Computed values

Q: What does DFT (PBEsol) give for ordered Hf₀.₇₅Ti₀.₂₅N [#221] (constrained to the Hf₃ZrN₄ lattice)?
A: The electronic DOS in a window of about ±0.2 eV centered on the Fermi energy is 0.385 states/eV per atom.

Task: estimate the DFT (PBEsol) result for TiNbCo₄ [#216] ((111) biaxial strain, ε∥ = +3.6%, ε⊥ = 0).
Answer: electronic DOS in a window of about ±0.2 eV centered on the Fermi energy 1.509 states/eV per atom, spin polarization near EF -20.33 %, maximum local spin moment 0.714 μ_B and average of the two in-plane principal stresses (tension taken as positive) 16.40 GPa

Q: What does RPBE give for CuPt-ordered Ga2AsSb [R3m] (-2.25% biaxial strain in the (0001) plane)?
A: The electronic DOS in a window of about ±0.2 eV centered on the Fermi energy is 0.017 states/eV per atom.

Q: What does WC give for double perovskite Sr₂CrWO₆?
A: The electronic DOS in a window of about ±0.2 eV centered on the Fermi energy is 0.148 states/eV per atom, the spin polarization near EF is -100 % and the maximum local spin moment is 2.207 μ_B.

Task: estimate the DFT (PBE) result for cobalt monoselenide (CoSe) [#225] (under 3 GPa).
Answer: electronic DOS in a window of about ±0.2 eV centered on the Fermi energy 1.263 states/eV per atom, avg. Fermi velocity vF 4.040 10⁵ m/s, Voigt–Reuss–Hill shear modulus 36.72 GPa, polycrystalline Young's modulus (Hill) 101.3 GPa, elastic constant C11 260.6 GPa and elastic constant C12 78.37 GPa

Q: What does DFT (PBE) give for ScTaNb₂Mn₂ [#44] (under 15 GPa)?
A: The electronic DOS in a window of about ±0.2 eV centered on the Fermi energy is 0.689 states/eV per atom.

Q: What does DFT (PBEsol) give for WNbO₄ [#65]?
A: The electronic DOS in a window of about ±0.2 eV centered on the Fermi energy is 0.475 states/eV per atom.

Q: What does rev-vdW-DF2 give for BeAu2SiC2 [P-6m2] (on the lattice of BeAg2SiC2)?
A: The electronic DOS in a window of about ±0.2 eV centered on the Fermi energy is 0.369 states/eV per atom.

Task: estimate the DFT-LDA result for CoNiCu₂ [#44] (uniaxial strain ∥ [001]: +1.5%).
Answer: electronic DOS in a window of about ±0.2 eV centered on the Fermi energy 1.116 states/eV per atom, avg. Fermi velocity vF 2.457 10⁵ m/s, spin polarization near EF -69.56 % and maximum local spin moment 1.630 μ_B

Q: What does revPBE give for L12 Fe3Pt [Pm-3m]?
A: The electronic DOS in a window of about ±0.2 eV centered on the Fermi energy is 1.099 states/eV per atom, the avg. Fermi velocity vF is 2.896 10⁵ m/s, the spin polarization near EF is -66.13 % and the maximum local spin moment is 2.793 μ_B.
In the lab, it shows an ordered moment of 2.7 μB (ordered fcc, for Fe).

Q: What does optB88-vdW give for Ru₂PtNi [#156] ((0001) in-plane biaxial strain of -0.5%) (remark: doubtful: the average over energy may be far from the value at the Fermi level itself, and can even change the other way)?
A: The electronic DOS in a window of about ±0.2 eV centered on the Fermi energy is 1.345 states/eV per atom.

Q: What does DFT (PBEsol) give for Pt₅TlSi [#123] ((001) in-plane biaxial strain of +0.75%)?
A: The electronic DOS in a window of about ±0.2 eV centered on the Fermi energy is 0.493 states/eV per atom, the strain energy per atom is 1.803 meV atom⁻¹ and the average of the two in-plane principal stresses (tension taken as positive) is 2.293 GPa.

Task: estimate the PBE+D2 result for ordered NiAs₀.₅Sb₀.₅ [#187] (under 4 GPa).
Answer: electronic DOS in a window of about ±0.2 eV centered on the Fermi energy 0.484 states/eV per atom and avg. Fermi velocity vF 6.076 10⁵ m/s

Q: What does DFT (PBEsol) give for Sb₂TiAlO₆ [#25] (under 5 GPa)?
A: The electronic DOS in a window of about ±0.2 eV centered on the Fermi energy is 0.213 states/eV per atom, the spin polarization near EF is 45.50 % and the maximum local spin moment is 0.483 μ_B.

Task: estimate the DFT (PBEsol) result for FeB-type hafnium monosilicide [#62] ((001) in-plane biaxial strain of +1%).
Answer: electronic DOS in a window of about ±0.2 eV centered on the Fermi energy 0.222 states/eV per atom, strain energy per atom 3.228 meV atom⁻¹ and average of the two in-plane principal stresses (tension taken as positive) 3.209 GPa

Q: What does DFT (PBEsol) give for MnCuCd2 [P4/mmm] (-2.4% biaxial strain in the (001) plane)?
A: The electronic DOS in a window of about ±0.2 eV centered on the Fermi energy is 0.655 states/eV per atom, the spin polarization near EF is -50.20 % and the maximum local spin moment is 3.773 μ_B.

Q: What does DFT (PBE) give for Cr3Si-type Ti₃Pt?
A: The electronic DOS in a window of about ±0.2 eV centered on the Fermi energy is 1.249 states/eV per atom.

Q: What does r2SCAN meta-GGA give for TaVC₂ [#123] (constrained to the TaNbC₂ lattice)?
A: The electronic DOS in a window of about ±0.2 eV centered on the Fermi energy is 0.559 states/eV per atom, the avg. Fermi velocity vF is 4.838 10⁵ m/s, the Voigt–Reuss–Hill shear modulus is 170.3 GPa, the polycrystalline Young's modulus (Hill) is 403.7 GPa, the elastic constant C11 is 455.3 GPa and the elastic constant C12 is 89.78 GPa.

Q: What does DFT (PBEsol) give for ordered MgSnS₀.₅Te₁.₅ [#47]?
A: The electronic DOS in a window of about ±0.2 eV centered on the Fermi energy is 0.103 states/eV per atom.

Q: What does r2SCAN meta-GGA give for platinum (Pt) [#229]?
A: The electronic DOS in a window of about ±0.2 eV centered on the Fermi energy is 0.922 states/eV per atom and the ΔE vs. FCC is 90.19 meV atom⁻¹.

Task: estimate the DFT (PBE) result for ordered Hf₀.₅Ti₀.₅Ge [#166].
Answer: electronic DOS in a window of about ±0.2 eV centered on the Fermi energy 0.284 states/eV per atom, avg. Fermi velocity vF 3.938 10⁵ m/s, direction-averaged ωp 2.388 eV, intraband plasma energy for polarisation parallel to the basal plane 2.267 eV, c-axis Drude plasma frequency 2.613 eV and (ρλ)_avg over directions 36.92 10⁻¹⁶ Ω m²

Q: What does LAK give for ZrAgTeSe [#160] (under 8 GPa)?
A: The electronic DOS in a window of about ±0.2 eV centered on the Fermi energy is 0.521 states/eV per atom and the avg. Fermi velocity vF is 4.504 10⁵ m/s.

Q: What does DFT (PBEsol) give for SrCaMn2Bi4 [P4mm] (+2.4% uniaxial strain along [100], other dimensions held) (remark: not the ground state; doubtful)?
A: The electronic DOS in a window of about ±0.2 eV centered on the Fermi energy is 0.663 states/eV per atom.

Q: What does DFT (PBEsol) give for rock-salt yttrium monosulphide [#225] (under 1 GPa)?
A: The electronic DOS in a window of about ±0.2 eV centered on the Fermi energy is 0.432 states/eV per atom, the avg. Fermi velocity vF is 9.111 10⁵ m/s, the direction-averaged ωp is 7.014 eV and the (ρλ)_avg over directions is 9.689 10⁻¹⁶ Ω m².

Q: What does rev-vdW-DF2 give for LiPdZn₂ [#225] (under 5 GPa)?
A: The electronic DOS in a window of about ±0.2 eV centered on the Fermi energy is 0.306 states/eV per atom, the avg. Fermi velocity vF is 10.48 10⁵ m/s, the Voigt–Reuss–Hill shear modulus is 28.59 GPa, the polycrystalline Young's modulus (Hill) is 79.31 GPa, the elastic constant C11 is 123.1 GPa and the elastic constant C12 is 114.2 GPa.

Q: What does DFT (PBEsol) give for a nanosheet of SnMoS₄ (-1% in-plane biaxial strain)?
A: The electronic DOS in a window of about ±0.2 eV centered on the Fermi energy is 0.357 states/eV per atom, the strain energy per atom is 2.028 meV atom⁻¹ and the average in-plane stress (tensile positive) is -1.075 N/m.

Task: estimate the r2SCAN+rVV10 result for SnSeTe [#156] (constrained to the ZrSeTe lattice).
Answer: electronic DOS in a window of about ±0.2 eV centered on the Fermi energy 0.393 states/eV per atom and avg. Fermi velocity vF 6.072 10⁵ m/s

Q: What does DFT-LDA give for ordered Mg₀.₅Zn₀.₅Cu₃ [#123]?
A: The electronic DOS in a window of about ±0.2 eV centered on the Fermi energy is 0.287 states/eV per atom.

Task: estimate the DFT (PBEsol) result for CuCd₄As₃ [#187] (under 1.5 GPa).
Answer: electronic DOS in a window of about ±0.2 eV centered on the Fermi energy 0.321 states/eV per atom

Task: estimate the DFT (PBE) result for Ta₃S₄ [#12] (uniaxial strain ∥ [100]: -1%).
Answer: electronic DOS in a window of about ±0.2 eV centered on the Fermi energy 0.428 states/eV per atom, strain energy per atom 0.790 meV atom⁻¹ and uniaxial stress (tension positive) -1.395 GPa

Task: estimate the DFT (PBE) result for a nanosheet of ordered HfS₀.₅SeTe₀.₅ (remark: doubtful).
Answer: electronic DOS in a window of about ±0.2 eV centered on the Fermi energy 0.106 states/eV per atom

Q: What does DFT-LDA give for 1T-tantalum disulphide?
A: The electronic DOS in a window of about ±0.2 eV centered on the Fermi energy is 0.473 states/eV per atom and the avg. Fermi velocity vF is 5.537 10⁵ m/s.